First-principles data

1. TiHfPt2Se8 [P2/m]: rev-vdW-DF2 (remark: doubtful: the cell and its end members may not have kept one structure) mixing energy relative to TiPt3Se8 and TiHf3Se8 in the P2/m structure 55.42 meV per atom